amorphous SiO2 with 4.1 OH per 100 Å² of surface, reaction C2H2N3* + H2O → triazole + OH* at a full inhibitor layer of 1,2,4-triazole (bound by triazole + OH* → C2H2N3* + H2O; 3.4 per nm²), 1.45 nm² cell, gas at 10 Pa by transition-state theory on HSE06-D3(BJ)//r2SCAN+rVV10 (remark: r2SCAN+rVV10 missed its lab check on layers' densities and losses; one patch of a glass that a learned potential made; the slab has a lower form) → Arrhenius activation energy Ea with the adsorbed state as initial state, T = 250 °C 0.24 eV, log10 of the forward rate constant from the adsorbed state (s⁻¹) at 250 °C 10.8, log10 kr (reverse reaction, kr in s⁻¹) at 250 °C 5.3, Ea for desorption of the gaseous product (Arrhenius, 250 °C) 0.55 eV, lg(k_des/s⁻¹) for gaseous product desorption, T = 250 °C 11.4, base-10 logarithm of the reactive sticking coefficient, 250 °C -1.7
Me-amd ligand loss from AlH2(Me-amd)* to give AlH2* and Me-amd* on IrAl(110) with Al/Ir termination, Me-amd: N,N'-dimethylacetamidinate by optB88-vdW//rev-vdW-DF2 (remark: the same calculation in rev-vdW-DF2 missed its lab check; a bond is so stretched that an adsorbate may be little more than its pieces; the barrier may be far too high, as the path may not begin at the reactant's lowest pose; DFT didn't follow the whole path) → forward barrier Ea,fwd, referenced to the adsorbed reactant 1.71 eV